additional B atom in a-Ta36Si14N50, in one cell, at the highest saddle of the easiest endless path, with nearby atoms N 1.54, N 1.57, Si 2.08, Ta 2.34, Ta 2.34, Ta 2.79 Å away, without zero-point energy by r²SCAN (remark: not checked against measurements; the glass itself settled at a site, which makes this unsure; the glass itself settled at a saddle, which makes this unsure; a most stable site has a host atom moved to another place, and a lower one may have been missed; for H in metallic glasses such barriers are mostly above the measured ones; a learned potential made the glass) -> activation barrier for diffusion 3.52 eV
additional O atom in a-Mo36Si18N46, one model cell, bottleneck saddle of the easiest infinite path, saddle neighbours Mo 1.91/1.98/2.03/2.04 Å, ZPE not included by r²SCAN (remark: not checked against measurements; the glass itself settled at a saddle, which makes this unsure; a most stable site has a host atom moved to another place, and a lower one may have been missed; for H in metallic glasses such barriers are mostly above the measured ones; a learned potential made the glass) -> activation barrier for diffusion 3.27 eV
an extra C atom in amorphous Ta36Si14N50, mean over cells, without zero-point energy by RPBE on rescaled r²SCAN geometries (remark: not checked against measurements; a cell of the glass isn't fully settled; the settled glass's own saddles weren't calculated, which makes the barrier unsure; a most stable site has a host atom moved to another place, and a lower one may have been missed; for H in metallic glasses such barriers are mostly above the measured ones; a learned potential made the glass) -> activation barrier for diffusion 2.92 eV
additional Ar atom in a-TiN, in one cell, at the highest saddle of the easiest endless path, with nearby atoms N 2.36, N 2.37, Ti 2.37, Ti 2.39, Ti 2.48, N 2.55, N 2.60, Ti 2.72 Å away, without zero-point energy by RPBE on rescaled r²SCAN geometries (remark: not checked against measurements; the glass itself settled at a site, which makes this unsure; a most stable site has a host atom moved to another place, and a lower one may have been missed; for H in metallic glasses such barriers are mostly above the measured ones; a learned potential made the glass) -> activation barrier for diffusion 4.91 eV
additional B atom in a-Ti35Al15N50, in one cell, at the highest saddle of the easiest endless path, with nearby atoms N 1.37, Ti 2.00, Ti 2.06, Ti 2.18, Ti 2.40 Å away, without zero-point energy by PBEsol on rescaled r²SCAN geometries (remark: not checked against measurements; a most stable site has a host atom moved to another place, and a lower one may have been missed; for H in metallic glasses such barriers are mostly above the measured ones; a learned potential made the glass) -> activation barrier for diffusion 3.07 eV
additional Cl atom in a-Ta4N5, avg. over cells, w/o ZPE by RPBE on rescaled r²SCAN geometries (remark: not checked against measurements; a most stable site has a host atom moved to another place, and a lower one may have been missed; an unconverged hop may be higher; leaves out a cell with no converged saddle; for H in metallic glasses such barriers are mostly above the measured ones; a learned potential made the glass) -> activation barrier for diffusion 3.72 eV
additional F atom in a-Ti35Al15N50, one cell, TS of the lowest-barrier percolation pathway, neighbors Al–1.82 Å, Ti–2.06/2.26/2.30/2.49/2.60 Å, ZPE neglected by RPBE on rescaled r²SCAN geometries (remark: not checked against measurements; a most stable site has a host atom moved to another place, and a lower one may have been missed; for H in metallic glasses such barriers are mostly above the measured ones; a learned potential made the glass) -> activation barrier for diffusion 3.63 eV
additional Cl atom in a-W64B20N16, in one cell, at the highest saddle of the easiest endless path, with nearby atoms W 2.22, W 2.27, W 2.31, W 2.44, N 2.53, N 2.55, W 2.57 Å away, without zero-point energy by RPBE on rescaled r²SCAN geometries (remark: not checked against measurements; a most stable site has a host atom moved to another place, and a lower one may have been missed; an unconverged hop may be higher; for H in metallic glasses such barriers are mostly above the measured ones; a learned potential made the glass) -> activation barrier for diffusion 4.80 eV
additional O atom in a-Ni50Ta50, one supercell, rate-limiting saddle of the lowest-barrier percolating path, Ni at 1.87 Å and Ta at 2.01, 2.05 and 2.12 Å nearby, without ZPE by RPBE on rescaled r²SCAN geometries (remark: not checked against measurements; the glass itself settled at a site, which makes this unsure; a most stable site has a host atom moved to another place, and a lower one may have been missed; for H in metallic glasses such barriers are mostly above the measured ones; a learned potential made the glass) -> activation barrier for diffusion 2.08 eV
additional F atom in a-Ru72B28, in one cell, at the highest saddle of the easiest endless path, with nearby atoms Ru 2.06, Ru 2.08, Ru 2.08, Ru 2.14, Ru 2.60 Å away, without zero-point energy by r²SCAN (remark: not checked against measurements; a most stable site has a host atom moved to another place, and a lower one may have been missed; for H in metallic glasses such barriers are mostly above the measured ones; a learned potential made the glass) -> activation barrier for diffusion 1.87 eV
additional He atom in a-Ru50Ta50, one model cell, bottleneck saddle of the easiest infinite path, saddle neighbours Ta 1.97/2.08/2.09/2.52 Å, ZPE not included by RPBE on rescaled r²SCAN geometries (remark: not checked against measurements; a site's energy may be too low, if the glass itself settled; for H in metallic glasses such barriers are mostly above the measured ones; a learned potential made the glass) -> activation barrier for diffusion 1.37 eV
an extra S atom in amorphous Ti35Si22N43, in one cell, at the highest saddle of the easiest endless path, with nearby atoms Ti 2.26, Ti 2.28, Ti 2.33, Ti 2.33, N 2.38, Ti 2.38 Å away, without zero-point energy by PBEsol on rescaled r²SCAN geometries (remark: not checked against measurements; a site's energy may be too low, if the glass itself settled; a most stable site has a host atom moved to another place, and a lower one may have been missed; for H in metallic glasses such barriers are mostly above the measured ones; a learned potential made the glass) -> activation barrier for diffusion 3.63 eV
additional F atom in a-Ta4N, avg. over cells, w/o ZPE by r²SCAN (remark: not checked against measurements; a most stable site has a host atom moved to another place, and a lower one may have been missed; for H in metallic glasses such barriers are mostly above the measured ones; a learned potential made the glass) -> activation barrier for diffusion 2.16 eV
additional He atom in a-Ti42Si8N50, single periodic cell, highest barrier point of the easiest cell-spanning diffusion path, surrounded by Ti at 1.96 Å, N at 2.17 Å, N at 2.25 Å, static energies without ZPE by r²SCAN (remark: not checked against measurements; a cell of the glass isn't fully settled; the settled glass's own saddles weren't calculated, which makes the barrier unsure; a most stable site has a host atom moved to another place, and a lower one may have been missed; for H in metallic glasses such barriers are mostly above the measured ones; a learned potential made the glass) -> activation barrier for diffusion 1.41 eV
additional C atom in a-Ta2N, avg. over cells, w/o ZPE by r²SCAN (remark: not checked against measurements; a most stable site has a host atom moved to another place, and a lower one may have been missed; an unconverged hop may be higher; for H in metallic glasses such barriers are mostly above the measured ones; a learned potential made the glass) -> activation barrier for diffusion 2.74 eV
additional N atom in a-Ru72B28, in one cell, at the highest saddle of the easiest endless path, with nearby atoms Ru 1.90, Ru 1.92, Ru 2.00, Ru 2.03, B 2.05 Å away, without zero-point energy by RPBE on rescaled r²SCAN geometries (remark: not checked against measurements; a most stable site has a host atom moved to another place, and a lower one may have been missed; for H in metallic glasses such barriers are mostly above the measured ones; a learned potential made the glass) -> activation barrier for diffusion 1.56 eV
additional N atom in a-W4N, avg. over cells, w/o ZPE by PBEsol on rescaled r²SCAN geometries (remark: not checked against measurements; the glass itself settled at a site, which makes this unsure; the glass itself settled at a saddle, which makes this unsure; exchange with the host's own atoms wasn't searched, and may be easier; for H in metallic glasses such barriers are mostly above the measured ones; a learned potential made the glass) -> activation barrier for diffusion 2.11 eV
additional F atom in a-Ta50Si20N30, avg. over cells, w/o ZPE by PBEsol on rescaled r²SCAN geometries (remark: not checked against measurements; a most stable site has a host atom moved to another place, and a lower one may have been missed; the glass itself settled at a site, which makes this unsure; for H in metallic glasses such barriers are mostly above the measured ones; a learned potential made the glass) -> activation barrier for diffusion 2.53 eV
additional O atom in a-Ta4N5, single cell, highest saddle point on the lowest-barrier percolation path, Ta neighbors at 1.96, 1.96 and 2.07 Å, no ZPE correction by PBEsol on rescaled r²SCAN geometries (remark: not checked against measurements; a most stable site has a host atom moved to another place, and a lower one may have been missed; for H in metallic glasses such barriers are mostly above the measured ones; a learned potential made the glass) -> activation barrier for diffusion 3.36 eV
additional Cl atom in a-Ta50C25N25, in one cell, at the highest saddle of the easiest endless path, with nearby atoms Ta 2.44, Ta 2.48, C 2.49, Ta 2.51, Ta 2.62, N 2.70, C 2.76, N 2.77, C 2.79, Ta 2.83, Ta 3.00 Å away, without zero-point energy by PBEsol on rescaled r²SCAN geometries (remark: not checked against measurements; a site's energy may be too low, if the glass itself settled; a most stable site has a host atom moved to another place, and a lower one may have been missed; for H in metallic glasses such barriers are mostly above the measured ones; a learned potential made the glass) -> activation barrier for diffusion 5.45 eV
additional N atom in a-W2C, one model cell, bottleneck saddle of the easiest infinite path, saddle neighbours W 1.88/1.96/2.15/2.16 Å, ZPE not included by r²SCAN (remark: not checked against measurements; a most stable site has a host atom moved to another place, and a lower one may have been missed; the chain of hops may not join up in DFT; for H in metallic glasses such barriers are mostly above the measured ones; a learned potential made the glass) -> activation barrier for diffusion 2.28 eV